DFT results

WMnMoAl (F-43m) by HSE06 -> formation energy from the elements 0.03 eV/atom
CN4Ti2 (P-3m1) by r2SCAN -> formation energy from the elements -1.04 eV/atom
CaHfO3 (R3c) by LDA -> formation energy from the elements -3.72 eV/atom [expt.: CaHfO3 (Pnma): formation enthalpy -433 kcal/mol, or -3.755 eV/atom (298 K)]
GaScSe6Zn3 (R3m) by HSE06 -> formation energy from the elements -1.01 eV/atom
KLi2NaSe2 (P4mm) by WC -> formation energy from the elements -1.18 eV/atom
Li2WOF5 (Cm) by PBEsol -> formation energy from the elements -2.64 eV/atom
IrRhV (P63/mmc) by SevenNet-0 (machine-learned potential) -> formation energy from the elements -0.37 eV/atom
half-Heusler MgNiSb (F-43m) by RPA@r²SCAN -> formation energy from the elements -0.45 eV/atom
Ti6Mn3TlIn2 (Cmmm) by BEEF-vdW -> formation energy from the elements -0.15 eV/atom
Cu4LaPt (P-6m2) by LDA (remark: doubtful: it includes the strain energy of another functional's geometry) -> formation energy from the elements -0.32 eV/atom
Cd2HgS2Te (P3m1) by PET-OMat-S (machine-learned potential) -> formation energy from the elements -0.39 eV/atom
Ge3Se3SnTe (Pm) by r²SCAN+rVV10 -> formation energy from the elements -0.19 eV/atom
AsBrCaSr (R3m) by PBEsol -> formation energy from the elements -1.62 eV/atom
Ga2InLaPd (I-4m2) by SevenNet-l3i5 (machine-learned potential) -> formation energy from the elements -0.67 eV/atom
GaAlNAs (P-4m2) by HSE06 -> formation energy from the elements -0.40 eV/atom
AgAlSc4Se8 (P-42m) by PBEsol -> formation energy from the elements -1.13 eV/atom
AgAuLaZn (R3m) by SevenNet-l3i5 (machine-learned potential) -> formation energy from the elements -0.48 eV/atom
BY5 (R-3m) by HSE06 -> formation energy from the elements 0.05 eV/atom
CuNb3Ru4 (I4/mmm) by r²SCAN+SOC -> formation energy from the elements -0.28 eV/atom
beta-zirconium monosilicide (Cmcm) by LAK (remark: doubtful: it includes the strain energy of another functional's geometry) -> formation energy from the elements -0.91 eV/atom [expt.: ZrSi (phase not stated): formation enthalpy -160 kJ/mol, or -0.81 eV/atom]
Co4NbNi (F-43m) by PET-OMat-S (machine-learned potential) -> formation energy from the elements -0.06 eV/atom
AgBiBr6Li2 (R3) by PET-MAD-S 1.6+D3(BJ) (machine-learned potential) -> formation energy from the elements -1.28 eV/atom
Ge3Te (P4/mmm) by MS0 -> formation energy from the elements 0.20 eV/atom
GaGe2Bi (I-42d) by PBEsol -> formation energy from the elements 0.12 eV/atom